crystal; space group; case; theory; remark; bulk modulus B [GPa]; measured
Ta3WO8; P2/m; -; PET-OMat-S (machine-learned potential); doubtful: it relaxed to a cell whose proportions differ from the given one's by over 8%; 217; -
Pd2LiBi; Pm-3m; -; SevenNet-0 (machine-learned potential); -; 87; -
Y4InN5; R-3m; -; DFT-PBEsol; -; 172; -
MgTe; Fm-3m; started as P3121; PBE+D3(BJ); doubtful; 55; -
alpha-PbO2-type silicon dioxide; -; -; DFT-PBEsol; -; 310; SiO2 (amorphous, fused silica): bulk modulus 37 GPa (approximate value)
Cu2OS; R-3m; -; PET-OMat-S (machine-learned potential); -; 132; -
Fe2SSe; P4mm; -; DFT (LDA); doubtful; 49; -
fluorite TiO2; Fm-3m; -; DFT-PBE; -; 248; TiO2 (phase not stated): bulk modulus 215 GPa
Sc3AlN4; R-3m; -; PET-MAD-S 1.6 (machine-learned potential); -; 212; -
Pb2NbTiO6; Pmm2; -; MACE-MPA-0 (machine-learned potential); -; 76; -
SnGeSi2O8; Pm; -; SevenNet-l3i5+D3(BJ) (machine-learned potential); -; 244; -
antimony; Pm-3m; starting from the Pm-3m structure; DFT-PBEsol; -; 63; Sb (R-3m): bulk modulus 38.3 GPa (measurement temperature between 1 and 300 K)